First-principles data

With PBEsol0, we obtain for Pb3CdSTe3 [Amm2] a calculated minimum vertical band gap of 1.672 eV.